First-principles data

r²SCAN on r²SCAN+rVV10 geometries run on hydrogenated amorphous silicon carbon nitride (SiCN:H) with 39 at.% H (model composition Si36N22C28H54), one HCl molecule, one cell's permeation bottleneck, inside a 13 Si/10 C/3 N ring, center 1.73 Å from the nearest original glass atom position, tightest contact 1.98 Å from H to H (remark: not checked against measurements; the glass is a bond-switching model; for the intact gas, which may also react with the glass) finished: barrier to permeation (highest point of the easiest path through the glass, relative to the free gas) = 0.91 eV, barrier to diffusion (highest point of the easiest path through the glass, relative to the lowest site) = 1.26 eV
rev-vdW-DF2 on r²SCAN+rVV10 geometries run on amorphous SiO2, one NH3 molecule, at one cell's bottleneck, in a ring of 12 Si and 12 O atoms, centred 2.2 Å from the nearest atom of the undisturbed glass, closest contact H to O 2.10 Å (remark: not checked against measurements; a learned potential made the glass; a lower path may be missing) finished: barrier to permeation (highest point of the easiest path through the glass, relative to the free gas) = 0.62 eV, barrier to diffusion (highest point of the easiest path through the glass, relative to the lowest site) = 1.36 eV
PBE0-D3(BJ) on r²SCAN+rVV10 geometries run on a-SiO2 with OH:Si = 1:6 (Si36O75H6 cell), one CH4 molecule, closest guest–host pair H···O at 2.04 Å, in one cell's bottleneck, bounded by a ring of 7 Si plus 7 O and centred 2.1 Å from the nearest atom of the glass without the guest (remark: not checked against measurements; the glass is a bond-switching model; counted from a lower form of the glass; a lower path may be missing) finished: barrier to permeation (highest point of the easiest path through the glass, relative to the free gas) = 1.72 eV, barrier to diffusion (highest point of the easiest path through the glass, relative to the lowest site) = 1.98 eV
r²SCAN on r²SCAN+rVV10 geometries run on organosilicate glass (SiCOH) with one methyl group to each Si (modelled as Si22C22O33H66), one Ne atom, at one cell's bottleneck, centred 1.56 Å from the nearest atom of the undisturbed glass, closest contact Ne to H 2.48 Å (remark: not checked against measurements; the glass is a bond-switching model) finished: barrier to permeation (highest point of the easiest path through the glass, relative to the free gas) = 0.09 eV, barrier to diffusion (highest point of the easiest path through the glass, relative to the lowest site) = 0.14 eV